DFT results

Crystal	Symmetry	Theory	Remark	Formation energy [eV/atom]
trigonal Fe2Ga2S5	P-3m1, no. 164	rVV10	not the ground state	-0.52
rhombohedral NbW2Mo3Co7	R3m, no. 160	GGA-PBEsol	-	-0.08
trigonal SrRh2O6	P-31m, no. 162	HSE	doubtful	-1.09
tetragonal Sc2Bi2TeSe	P4mm, no. 99	r²SCAN	-	-0.91
monoclinic Sr2SnS3	C2/m, no. 12	r²SCAN	-	-1.75
tetragonal Au4Pb	I4/mmm, no. 139	GGA-PBEsol	-	0.28
monoclinic C4H7BrINO2	Cc, no. 9	LAK	doubtful: it includes the strain energy of another functional's geometry	-0.43
orthorhombic Ag2Zn5Al	Pbam, no. 55	WC	doubtful: it includes the strain energy of another functional's geometry	-0.04
rhombohedral YPt2NiGa4	R-3m, no. 166	HSE	-	-0.77
SrGaTaS5	C2/c	mBEEF	-	-1.20
tetragonal Ba3Lu2Se6	I4/mmm, no. 139	MS0	-	-2.05
tetragonal B2PSb	I-42d, no. 122	PET-MAD-S 1.6 (machine-learned potential)	-	-0.02
tetragonal Ca4Zn2N2BiSb	P4/mmm, no. 123	GGA-PBEsol	-	-0.77
monoclinic V2In3O9	P2_1, no. 4	PBE+U	-	-2.10
monoclinic MoPt3S8	C2/m, no. 12	LDA	doubtful: it includes the strain energy of another functional's geometry	-0.58
cubic lutetium polonide	Fm-3m, no. 225	r²SCAN+SOC	-	-0.70
BaAu2Bi4	Cmmm	r²SCAN+D3(BJ)	-	-0.32
cubic TaW2Co	Fm-3m, no. 225	LDA	not the ground state; doubtful: it includes the strain energy of another functional's geometry	0.24
tetragonal NbRu5Al4	P4/mmm, no. 123	PET-OMat-S (machine-learned potential)	-	-0.59
hexagonal W3GaC2	P6_3/mmc, no. 194	HSE	doubtful: it includes the strain energy of another functional's geometry	0.20
Zn3InAlSe6	R3	PET-OMat-S (machine-learned potential)	-	-0.70
Sb2SSeTe	C2/m	PET-OMat-S+D3(BJ) (machine-learned potential)	-	-0.26
tetragonal PuNi2Si2	I4/mmm, no. 139	GGA-PBEsol	-	-0.78
trigonal Pb2Zn2Se3Te	P3m1, no. 156	WC	doubtful: it includes the strain energy of another functional's geometry	-0.37